Calculated properties

When an antimony-for-gallium substitution (Sb<sub>Ga</sub>) in zinc blende GaP in F-43m, #216 (spin state with total moment 1 μB for defect charge +1 and 0 μB for defect charge 0) is calculated with HISS (remark: other motions may carry the capture; such barriers missed their lab check, and real ones can be far lower), the Marcus-theory energy barrier to electron capture, initial charge +1 is 0.29 eV.
We ran RPBE on r2SCAN geometries on niobium on a lattice site (Nb<sub>Zr</sub>) in Zr in P6<sub>3</sub>/mmc, #194 (remark: not checked against measurements) and found that its Nb defect formation energy (reference: elemental bulk Nb) is 0.63 eV.
We ran rev-vdW-DF2 on a single Cr atom adsorbed on clean RuAl(110) (remark: the same calculation in r2SCAN+rVV10 missed its lab check on barriers) and found that its hopping barrier along the easiest diffusion direction is 0.775 eV.
When Si<sub>3</sub>H<sub>8</sub>* scission to SiH<sub>3</sub>SiHSiH<sub>3</sub>* + H* over Ni-terminated δ-phase Ni<sub>2</sub>Si (100) (lattice axes b < a < c) carrying 2.9 preadsorbed PF<sub>3</sub> per nm² (1.05 nm² of surface per periodic cell) is calculated with optB88-vdW//rev-vdW-DF2 (remark: the same calculation in rev-vdW-DF2 missed its lab check on clean surfaces' barriers; the layer rearranges into a higher form than its reference, and a lower one may exist; an adsorbate has partly split), the reverse barrier height, E<sub>b</sub>,rev, from products at infinite separation on the surface is 0.28 eV.
When Ir migration by the vacancy mechanism in HfN in Fm-3m (on Hf's site, paired with a vacancy of Hf) is calculated with PBEsol on r2SCAN geometries (remark: the same calculation in r2SCAN missed its lab check), the Q at fixed vacancy concentration is 2.79 eV.
When the etch step CHF3(g) → CHF2 (on 1 Al and 1 O) + F (on 1 Al) (CHF3 breaking its C-F bond) on clean alpha-Al<sub>2</sub>O<sub>3</sub> (1-102) (computational cell spanning 1.22 nm² in the surface plane) is calculated with r2SCAN+rVV10, the shift in the cell's outward dipole moment in the adsorbed-product state, referenced to the surface before the step is -0.29 e Å.
We ran PBEsol on HSE06 geometries on the strontium–vacancy complex (Sr<sub>Hf</sub>–V<sub>O</sub>) in polar orthorhombic HfO<sub>2</sub> in Pca2<sub>1</sub>, #29 (charge +1, spin 1/2, on the O site with 3 Hf at a mean 2.10 Å, about C1 symmetry, nucleus: Hf with 7 O at 2.05 to 2.26 Å, 2.08 Å from the atom with the most spin) (remark: this charge is never the stable one; the electron may be partly the host's own; the isotropic part lacks core polarization) and found that its ¹⁷⁷Hf Fermi contact hyperfine interaction is -16.7 MHz and its ¹⁷⁷Hf anisotropic hyperfine parameter b (A∥ = a + 2b) is -0.51 MHz.
We ran harmonic transition-state theory on rev-vdW-DF2 on the reaction Ru(cymene)(tmm)* → Ru(cyclo[C(CH(CH3)2)CHCHC(CH2)CHCH])(tmm)* + H* on Ru(0001) precovered with 3.8 NH per nm² (1.59 nm² cell, cymene: p-cymene, tmm: trimethylenemethane) (remark: this method missed its lab check on clean surfaces' barriers; any barrier to entering the layer is left out; may be too fast, as any rise to the separated fragments isn't counted) and found that its log10 of the unblocked reaction probability per gas-surface encounter at 300 °C (no blocking by the layer) is 0.0.
We ran r2SCAN on the vacancy–hydrogen complex (V<sub>O</sub>–H<sub>i</sub>) in HfO<sub>4</sub>Zr in Pc, #7 (2Hf+1Zr-coordinated O site (mean 2.11 Å), net spin polarization 1 μB in the +2 charge state and 0 μB in the +1 charge state, +1 state taken in its metastable configuration) (remark: one charge is never the lowest (negative U); the pair isn't bound at some charges) and found that its ΔQ (+2/+1) is 2.74 amu^½ Å and its maximum ionic displacement between the +2 and +1 charge states is 0.13 Å.
We ran HSE06 on r2SCAN geometries on an O atom (bonded to 1 In, 1 Ga and 1 Zn; 2.75 Å from the defect) at interstitial H (charge -1; as H on metal; nearest metals Zn at 1.6 Å, Zn at 1.8 Å, Zn at 2.7 Å, Zn at 3.0 Å and Ga at 3.1 Å) in amorphous 1:1:4 indium-gallium-zinc oxide (remark: such values missed their lab check; a learned potential made the glass; usually not the lowest form at this charge) and found that its electric quadrupole coupling constant C_Q of the O-17 nucleus is 4.48 MHz.
When gaseous SiF(OMe) (name: fluoro(methoxo)silicon) is calculated with binary-encounter-Bethe (BEB) theory on G0W0 levels//ωB97X-D3(BJ) (remark: not checked against measurements), the electron-impact total ionization cross section (TICS) at 12 eV is 0.248 Å², the electron-impact total ionization cross section (TICS) at 15 eV is 0.990 Å², the electron-impact total ionization cross section (TICS) at 20 eV is 2.66 Å², the electron-impact total ionization cross section (TICS) at 30 eV is 5.40 Å², the electron-impact total ionization cross section (TICS) at 50 eV is 7.85 Å² and the electron-impact total ionization cross section (TICS) at 70 eV is 8.56 Å².
When (100) cleavage with As replacing Fe atoms at the fracture plane in Fe in Im-3m, #229 (As coverage 3.22 atoms nm⁻² or 1 per 4 primitive 1×1 cells, no net cell charge, cleavage through a 1.39 Å interlayer gap, As on the relaxed free surface after separation) is calculated with PBEsol, the Bader charge on As is -0.46 e, the shortest As-Fe interatomic distance is 2.471 Å, the vertical position of As with respect to the outermost host atom (positive outward) is 0.14 Å and the magnetic moment on the As atom is 0.06 μ_B.
When the gas-phase dissociation Cr(C2H4)(CO)4⁻ → Cr(C2H4)(CO)3⁻ + CO is calculated with ωB97M-V//ωB97X-D3(BJ) (remark: not checked against measurements; the double hybrid and the other functionals disagree), the dissociation energy at 0 K is 1.42 eV.
We ran r2SCAN on a Ga atom (bonded to 4 O; to 5 O without the defect; 3.31 Å from the defect) at an O vacancy with two H 3.9 and 4.1 Å away (charge 0; as two H on metals; the missing O was bonded to 3 Ga; the metals nearest to the vacant site are Ga at 2.1 Å, Ga at 2.1 Å, Ga at 2.8 Å, Ga at 2.9 Å and Ga at 2.9 Å) in amorphous indium gallium oxide with an atomic In:Ga ratio of 1:5 (remark: not checked against measurements; a learned potential made the glass; includes a lasting rearrangement of the glass; with the core hole its sign may differ) and found that its initial-state gallium 1s core-electron binding energy minus its mean value in the film without defects is -0.18 eV and its initial-state Ga 1s core-level shift (CLS) from the same atom's binding energy in the pristine structure is 0.10 eV.
When a C atom (bonded to 3 H and C; one of 2 alike) of intact adsorbed acetone on bare Ge(100), with buckled dimers (p(2×2)) (coverage 0.78 per nm²) is calculated with r2SCAN ΔSCF on r2SCAN+rVV10 geometries (remark: not checked against measurements), the shift in C 1s core-electron binding energy from that of C bonded to 3 H and C in gas-phase acetone is -2.02 eV, the initial-state part of the C 1s shift (relative to C bonded to 3 H and C in gaseous acetone) is -0.01 eV and the final-state (screening) part of the C 1s shift (relative to C bonded to 3 H and C in gaseous acetone) is -2.01 eV.
We ran HSE06 on a gold-for-silicon substitution (Au<sub>Si</sub>) in 4H-CSi in P6<sub>3</sub>mc, #186 (4H polytype, charge 0, spin 3/2, on the hexagonal site of Si, about C3v symmetry, nucleus: C with 4 Si at 1.87 to 1.89 Å, 4.77 Å from the atom with the most spin, mean of 6 alike) and found that its ¹³C isotropic hyperfine parameter a<sub>iso</sub> is 4.70 MHz, its b(¹³C) (where A∥ = a + 2b) is 1.54 MHz, its site spin magnetisation (Voronoi-cell integration) is 0.039 electrons, its s-orbital spin population in the atom's PAW sphere is 0.003 electrons and its spin-up minus spin-down p occupation in the atom's PAW sphere is 0.024 electrons.
When the lithium–silicon complex (Li<sub>Ga</sub>–Si<sub>Ga</sub>) in beta-Ga<sub>2</sub>O<sub>3</sub> (lowest-energy configuration for each charge state) is calculated with DD-r2SCAN (remark: its two charges lie on unlike sites or axes; not checked against measurements), the trap level E<sub>t</sub> − E<sub>v</sub> (0/-) is 2.11 eV, the pressure dependence of the (0/-1) level above E<sub>V</sub>, d(E<sub>T</sub> − E<sub>V</sub>)/dP is 7 meV/GPa and the d[E<sub>C</sub> − ε(0/-1)]/dP is 38 meV/GPa.
When O on N's site next to O on N's site in wurtzite AlN in P63mc (charge -1, spin 1/2, about C1 symmetry, nucleus: O with 3 Al at 1.79 to 1.85 Å, part of the defect, 3.8 Å from the atom with the most spin) is calculated with HSE06 (remark: this charge is never the stable one), the ¹⁷O nuclear quadrupole coupling e²Qq/h is 3.03 MHz, the η<sub>EFG</sub> is 0.21, the site spin magnetisation (Voronoi-cell integration) is 0.002 electrons and the s-orbital spin population in the atom's PAW sphere is 0.001 electrons.
When the vapor-phase exchange reaction of MoF<sub>5</sub> with SiH<sub>3</sub>N(CH<sub>3</sub>)<sub>2</sub> yielding Mo(N(CH<sub>3</sub>)<sub>2</sub>)F<sub>4</sub> and SiH<sub>3</sub>F is calculated with ωB97M-V//ωB97X-D3(BJ) (ωB97X-V for some structures), the Eckart tunnelling factor κ at 100 °C for the highest TS is 1, the Eckart tunnelling factor κ at 200 °C for the highest TS is 1, the Eckart tunnelling factor κ at 300 °C for the highest TS is 1 and the Eckart tunnelling factor κ at 400 °C for the highest TS is 1.
We ran r2SCAN on palladium on a lattice site (Pd<sub>C</sub>) in cubic diamond (C) (spin state with total moment 3 μB for defect charge -1 and 2 μB for defect charge -2) (remark: one charge would lose its carrier to a band; the carrier changes its orbital on the way; such barriers missed their lab check, and real ones can be far lower) and found that its classical thermal barrier for electron capture from the 1D configuration-coordinate model, starting charge state -1 is 0.25 eV and its Marcus-theory energy barrier to electron capture, initial charge -1 is 0.26 eV.
When the pre-reaction complex of the gas-phase ligand exchange Nb(CH<sub>3</sub>)<sub>3</sub>F<sub>2</sub> + Al(CH<sub>3</sub>)<sub>3</sub> → Nb(CH<sub>3</sub>)<sub>4</sub>F + Al(CH<sub>3</sub>)<sub>2</sub>F (singlet state) is calculated with PW6B95-D3(BJ)//ωB97X-D3(BJ) (remark: not checked against measurements), the ΔH(298 K) relative to separated reactants is -63.3 kJ/mol.
We ran ωB97M-V/SMD//B3LYP-D4 on the aqueous cleavage of the Si-Si bond of SiH2(SiH3)-SiH3 (a cluster model of silicon) by water (2 further explicit waters, in pure water, an alternative to the lowest path found, direct path with no adduct) (remark: this method missed its lab check; rough, as a constrained structure stands in for a saddle) and found that its largest free energy barrier at 25 °C measured from the reactants or any preceding minimum is 158.8 kJ/mol.
When a C atom (bonded to 2 H and 2 C; one of 2 alike) of intact adsorbed BuOH on uncovered (0001) face of cobalt (adsorption density 1.19 nm⁻²) is calculated with r2SCAN ΔSCF on r2SCAN+rVV10 geometries (remark: its lab check passed, but had no case like this; the hole is probably overscreened in this small cell), the C 1s binding energy (referenced to the Fermi level, calibrated to one measured line) is 284.95 eV.
We ran rev-vdW-DF2 on the reaction SiH2I2* → SiHI2* + H* on Ru/Si-terminated CsCl-type RuSi(110) precovered with 14.4 Si per nm² (0.97 nm² cell) (remark: this method missed its lab check on clean surfaces' barriers; the surface itself rearranges; it binds differently on the clean surface; the clean surface's value is doubtful) and found that its coverage-induced shift of the transition-state energy from its clean-surface value, both relative to the gas phase is 1.62 eV.